Calculated properties

With r2SCAN+rVV10, we obtain for Na6MgZr3Si2O24P4 (space group P1) a formation energy of -2.9 eV per atom. With r2SCAN+U, we obtain for RbKMn2Ga4(PO4)6·4H2O (space group C2) a formation energy of -2.1 eV per atom. Calculations on Sc3HfSi8 (space group Pmm2) with LDA yield a formation energy of -0.7 eV per atom. Calculations on Nb4GaCu8Y3Sr8O32 (space group Imm2) with r2SCAN+U yield a formation energy of -2.6 eV per atom. Calculations on Y27BN26 (space group Fm-3m) with r2SCANh yield a formation energy of -1.9 eV per atom. With r²SCAN, we obtain for In4NiCa (space group Pmma) a formation energy of -0.3 eV per atom. With r2SCAN+rVV10, we obtain for AcSBr (space group P21/c) a formation energy of -2.5 eV per atom. Calculations on SnIn10S14 (space group Pm) with r²SCAN yield a formation energy of -0.7 eV per atom. With r²SCAN, we obtain for NiAs-type NiTe a formation energy of -0.2 eV per atom. As measured, it has a formation enthalpy of -39 kJ/mol (298 K). With HSE06, we obtain for Cr7Mn16AgO32 (space group P-1) a formation energy of -2.0 eV per atom. With r²SCAN, we obtain for In2Zr5C3 (space group R-3m) a formation energy of -0.9 eV per atom. Calculations on Ir2YSi2 (space group I4/mmm) with GGA-PBEsol yield a formation energy of -1.1 eV per atom. With r2SCAN+rVV10, we obtain for V2GaK3O8 (space group P-3m1) a formation energy of -2.5 eV per atom. Calculations on Hg2Zr (space group I4/mmm) with r²SCAN yield a formation energy of -0.2 eV per atom. Calculations on BaMg2P2O8 (space group P-3) with r²SCAN yield a formation energy of -2.9 eV per atom. Calculations on LaTlTe4 (space group P4/nbm) with r2SCAN+rVV10 yield a formation energy of -0.9 eV per atom.